DFT results

We ran HSE06 on a Si dangling bond (backed by two N and one O) with the Si replaced by As, near the Si$_{4}$O$_{5}$N$_{2}$/Si(001) interface (1.9 Å from interface 1 on the amorphous Si$_{4}$O$_{5}$N$_{2}$ side) (remark: one site in one model; not checked against measurements) and found that its passivation reaction energy (negative if exothermic) exchanging atoms with grey As and Si (Fermi level at mid-gap of Si) is 1.87 eV.

When a near-interface Si dangling-bond defect in HfO$_{2}$/Si(001) (three Si neighbors) after substitution of As for the undercoordinated atom (at a depth of 0.6 Å in Si, measured from interface 1 between its upper (001) face and HfO$_{2}$) is calculated with HISS (remark: one site in one model; not checked against measurements), the passivation reaction energy (negative if exothermic) exchanging atoms with grey As and Si (Fermi level at mid-gap of Si) is -1.47 eV.

We ran HSE06 on a Si dangling bond (backed by three C) with As in place of the Si near the interface of SiO2 on the polar faces of 4H-SiC (0.8 Å into the 4H-SiC from interface 1, the Si face, (0001), of 4H-SiC against SiO2) (remark: one site in one model; not checked against measurements) and found that its passivation reaction energy (negative if exothermic) exchanging atoms with grey As and Si (Fermi level at mid-gap of 4H-SiC) is 0.33 eV.